Task: estimate the HSE06 hybrid DFT result for ZnTiWO₆ (P3).
Answer: calculated bandgap 4.7 eV

Task: estimate the r2SCAN meta-GGA result for ordered Mg₀.₈Cd₀.₂S (I4̄m2).
Answer: calculated bandgap 3.2 eV

Task: estimate the HSEsol result for MnGeO4 (Pmn21).
Answer: calculated bandgap 2.7 eV

Task: estimate the HSE06 hybrid DFT result for LiLaGaNbN₄ (P3₁).
Answer: calculated bandgap 3.5 eV